DFT results

r2SCAN gives vanadium on the Cd site in zincblende CdS (substitution level 1/16) (remark: doubtful: the k-mesh, or the interpolation on it, may be too coarse) a total spin moment per cell of 2.927 Bohr magnetons.
revM11 gives Sn on the Cr site in KCrO₂ [C2/m, no. 12] (substitution level 1/8) (remark: doubtful: the run may have ended in a false, metastable or unconverged electronic or spin state) a total spin moment per cell of 2 Bohr magnetons.
AM05 gives a neutral Hf vacancy in Hf₂Pt₂AlSb [Fdd2, no. 43] (24-atom simulation cell) (remark: doubtful) a total spin moment per cell of 0.013 Bohr magnetons.
r²SCAN+rVV10 predicts that Ti on the As site (6-fold site) in As₂Se₃ [C2/m, no. 12] (with 12.5% titanium) has a total spin moment per cell of 1 Bohr magnetons and a maximum local spin moment of 0.820 Bohr magnetons.
PBEsol+D3 gives a neutral Cd vacancy (site 2 of 3) in Cd₅HgTe₆ [R3, no. 146] (24-atom simulation cell) (remark: doubtful: the moment doesn't fit the electron count, so bands are partly filled on this k-mesh) a total spin moment per cell of 1.095 Bohr magnetons and a maximum local spin moment of 0.088 Bohr magnetons.
r2SCAN predicts that a neutral Na vacancy (site 1 of 2) in Na₂MnGeO₄ [Pc, no. 7] (32-atom simulation cell) has a total spin moment per cell of 19 Bohr magnetons and a maximum local spin moment of 4.096 Bohr magnetons.
r²SCAN+rVV10 gives neutral Se on the Cr site (next to 3 S and 3 Se) in Cr₂S₃Se [P3m1, no. 156] (24-atom simulation cell) (remark: doubtful: the moment doesn't fit the electron count, so bands are partly filled on this k-mesh) a total spin moment per cell of 5.06 Bohr magnetons and a maximum local spin moment of 2.361 Bohr magnetons.
PBEsol predicts that a neutral H vacancy in a sheet of H3OBr (35-atom cell) has a total spin moment per cell of 1 Bohr magnetons and a maximum local spin moment of 0.354 Bohr magnetons.